Crystal  Space group  Theory  Result
Gd3O3Sb  C2/m, monoclinic  DFT-r2SCAN  single-axis rms displacement u_rms (Gd, 298 K) 0.077 Å; single-axis rms displacement u_rms (Sb, 298 K) 0.084 Å; single-axis rms displacement u_rms (O, 298 K) 0.089 Å
lithium cesium chromate (CsLiCrO4)  P21/c, monoclinic  DFT-r2SCAN  single-axis rms displacement u_rms (Cs, 298 K) 0.161 Å; single-axis rms displacement u_rms (Li, 298 K) 0.143 Å; single-axis rms displacement u_rms (Cr, 298 K) 0.122 Å; single-axis rms displacement u_rms (O, 298 K) 0.172 Å
Nb4GaC3  P63/mmc  DFT-r2SCAN  single-axis rms displacement u_rms (Nb, 298 K) 0.050 Å; single-axis rms displacement u_rms (Ga, 298 K) 0.087 Å; single-axis rms displacement u_rms (C, 298 K) 0.059 Å
GaMgRhTi  F-43m, cubic  DFT-r2SCAN  single-axis rms displacement u_rms (Mg, 298 K) 0.090 Å; single-axis rms displacement u_rms (Ti, 298 K) 0.073 Å; single-axis rms displacement u_rms (Rh, 298 K) 0.073 Å; single-axis rms displacement u_rms (Ga, 298 K) 0.080 Å
Bi2ClGdO4  P4/mmm, tetragonal  DFT-r2SCAN  single-axis rms displacement u_rms (Gd, 298 K) 0.076 Å; single-axis rms displacement u_rms (Bi, 298 K) 0.076 Å; single-axis rms displacement u_rms (O, 298 K) 0.085 Å; single-axis rms displacement u_rms (Cl, 298 K) 0.135 Å
ZrFe4Al8  I4/mmm  DFT-r2SCAN  single-axis rms displacement u_rms (Zr, 298 K) 0.071 Å; single-axis rms displacement u_rms (Fe, 298 K) 0.061 Å; single-axis rms displacement u_rms (Al, 298 K) 0.073 Å
Ba4O19Sb6  I23, cubic  DFT-r2SCAN  single-axis rms displacement u_rms (Ba, 298 K) 0.085 Å; single-axis rms displacement u_rms (Sb, 298 K) 0.057 Å; single-axis rms displacement u_rms (O, 298 K) 0.081 Å
neodymium diselenide (NdSe2)  P21/c, monoclinic  r²SCAN+rVV10  single-axis rms displacement u_rms (Nd, 298 K) 0.088 Å; single-axis rms displacement u_rms (Se, 298 K) 0.092 Å
Rh3Si2Y  Imma, orthorhombic  DFT-r2SCAN  single-axis rms displacement u_rms (Y, 298 K) 0.084 Å; single-axis rms displacement u_rms (Rh, 298 K) 0.072 Å; single-axis rms displacement u_rms (Si, 298 K) 0.073 Å
AgC4O12Zn3  C2, monoclinic  DFT-r2SCAN  single-axis rms displacement u_rms (Ag, 298 K) 0.096 Å; single-axis rms displacement u_rms (Zn, 298 K) 0.087 Å; single-axis rms displacement u_rms (C, 298 K) 0.080 Å; single-axis rms displacement u_rms (O, 298 K) 0.099 Å
Mg4GeSi  R-3m  DFT-r2SCAN  single-axis rms displacement u_rms (Mg, 298 K) 0.098 Å; single-axis rms displacement u_rms (Ge, 298 K) 0.082 Å; single-axis rms displacement u_rms (Si, 298 K) 0.083 Å
CuGePS  R3m, rhombohedral  DFT-r2SCAN  single-axis rms displacement u_rms (Cu, 298 K) 0.108 Å; single-axis rms displacement u_rms (Ge, 298 K) 0.080 Å; single-axis rms displacement u_rms (P, 298 K) 0.080 Å; single-axis rms displacement u_rms (S, 298 K) 0.090 Å
strontium metasilicate (SrSiO3)  P-1, triclinic  DFT-r2SCAN  single-axis rms displacement u_rms (Sr, 298 K) 0.091 Å; single-axis rms displacement u_rms (Si, 298 K) 0.077 Å; single-axis rms displacement u_rms (O, 298 K) 0.096 Å
Ag2ZnGeSe4  I-4  DFT-r2SCAN  single-axis rms displacement u_rms (Ag, 298 K) 0.191 Å; single-axis rms displacement u_rms (Zn, 298 K) 0.139 Å; single-axis rms displacement u_rms (Ge, 298 K) 0.109 Å; single-axis rms displacement u_rms (Se, 298 K) 0.131 Å
MgSe2Zn  Pmn21, orthorhombic  r²SCAN+rVV10  single-axis rms displacement u_rms (Mg, 298 K) 0.126 Å; single-axis rms displacement u_rms (Zn, 298 K) 0.123 Å; single-axis rms displacement u_rms (Se, 298 K) 0.112 Å
Ag2S6Sc2Ti  P-31m, trigonal  DFT-r2SCAN  single-axis rms displacement u_rms (Ag, 298 K) 0.186 Å; single-axis rms displacement u_rms (Sc, 298 K) 0.093 Å; single-axis rms displacement u_rms (Ti, 298 K) 0.105 Å; single-axis rms displacement u_rms (S, 298 K) 0.092 Å
chalcopyrite As2BeSi  -  DFT-r2SCAN  single-axis rms displacement u_rms (Be, 298 K) 0.091 Å; single-axis rms displacement u_rms (Si, 298 K) 0.076 Å; single-axis rms displacement u_rms (As, 298 K) 0.075 Å
Cl6RbTa  C2/c, monoclinic  r²SCAN+rVV10  single-axis rms displacement u_rms (Rb, 298 K) 0.188 Å; single-axis rms displacement u_rms (Ta, 298 K) 0.125 Å; single-axis rms displacement u_rms (Cl, 298 K) 0.160 Å
strontium manganese diphosphate (SrMnP2O7)  P21/c, monoclinic  r²SCAN+U  single-axis rms displacement u_rms (Sr, 298 K) 0.089 Å; single-axis rms displacement u_rms (Mn, 298 K) 0.090 Å; single-axis rms displacement u_rms (P, 298 K) 0.076 Å; single-axis rms displacement u_rms (O, 298 K) 0.102 Å
Li6MoN4  P42/nmc, tetragonal  DFT-r2SCAN  single-axis rms displacement u_rms (Li, 298 K) 0.099 Å; single-axis rms displacement u_rms (Mo, 298 K) 0.055 Å; single-axis rms displacement u_rms (N, 298 K) 0.075 Å
Bi2IO4Tb  P4/mmm, tetragonal  DFT-r2SCAN  single-axis rms displacement u_rms (Tb, 298 K) 0.077 Å; single-axis rms displacement u_rms (Bi, 298 K) 0.076 Å; single-axis rms displacement u_rms (O, 298 K) 0.085 Å; single-axis rms displacement u_rms (I, 298 K) 0.116 Å
NiSi3Sr  I4mm, tetragonal  DFT-r2SCAN  single-axis rms displacement u_rms (Sr, 298 K) 0.077 Å; single-axis rms displacement u_rms (Ni, 298 K) 0.071 Å; single-axis rms displacement u_rms (Si, 298 K) 0.083 Å
Cs5GeAs3  Pnma  r²SCAN+rVV10  single-axis rms displacement u_rms (Cs, 298 K) 0.177 Å; single-axis rms displacement u_rms (Ge, 298 K) 0.129 Å; single-axis rms displacement u_rms (As, 298 K) 0.153 Å
AsInO3  R3m, rhombohedral  DFT-r2SCAN  single-axis rms displacement u_rms (In, 298 K) 0.085 Å; single-axis rms displacement u_rms (As, 298 K) 0.097 Å; single-axis rms displacement u_rms (O, 298 K) 0.112 Å
AgInW2O8  C2/c  DFT-r2SCAN  single-axis rms displacement u_rms (Ag, 298 K) 0.102 Å; single-axis rms displacement u_rms (In, 298 K) 0.078 Å; single-axis rms displacement u_rms (W, 298 K) 0.072 Å; single-axis rms displacement u_rms (O, 298 K) 0.092 Å
MgCd2ZnTe4  I-4  r²SCAN+rVV10  single-axis rms displacement u_rms (Mg, 298 K) 0.138 Å; single-axis rms displacement u_rms (Cd, 298 K) 0.147 Å; single-axis rms displacement u_rms (Zn, 298 K) 0.137 Å; single-axis rms displacement u_rms (Te, 298 K) 0.124 Å
As2Ba2OZn2  C2/m, monoclinic  DFT-r2SCAN  single-axis rms displacement u_rms (Ba, 298 K) 0.104 Å; single-axis rms displacement u_rms (Zn, 298 K) 0.101 Å; single-axis rms displacement u_rms (As, 298 K) 0.093 Å; single-axis rms displacement u_rms (O, 298 K) 0.109 Å
MnGa2S4  I-4  DFT-r2SCAN  single-axis rms displacement u_rms (Mn, 298 K) 0.112 Å; single-axis rms displacement u_rms (Ga, 298 K) 0.101 Å; single-axis rms displacement u_rms (S, 298 K) 0.104 Å
Rb2S5Si2  C2/c, monoclinic  r²SCAN+rVV10  single-axis rms displacement u_rms (Rb, 298 K) 0.172 Å; single-axis rms displacement u_rms (Si, 298 K) 0.130 Å; single-axis rms displacement u_rms (S, 298 K) 0.149 Å
orthorhombic germanium(II) sulfide  Pnma, orthorhombic  r²SCAN+rVV10  single-axis rms displacement u_rms (Ge, 298 K) 0.116 Å; single-axis rms displacement u_rms (S, 298 K) 0.111 Å
rock salt sodium iodide  -  r²SCAN+rVV10  single-axis rms displacement u_rms (Na, 298 K) 0.175 Å; single-axis rms displacement u_rms (I, 298 K) 0.150 Å
CrGaO6V2  R3, rhombohedral  r²SCAN+U  single-axis rms displacement u_rms (Ga, 298 K) 0.064 Å; single-axis rms displacement u_rms (Cr, 298 K) 0.057 Å; single-axis rms displacement u_rms (V, 298 K) 0.059 Å; single-axis rms displacement u_rms (O, 298 K) 0.070 Å